First-principles data

According to HSE06+D3(BJ), an O dangling bond (backed by two Al) with Cl in place of the O near the interface of amorphous Al2O3 on monolayer MoS2 (2.0 Å from interface 2 on the amorphous Al2O3 side) (remark: one site in one model; not checked against measurements) has a passivation reaction energy (negative if exothermic) exchanging atoms with Cl2 molecules and O2 molecules (Fermi level at mid-gap of monolayer MoS2) of -0.73 eV.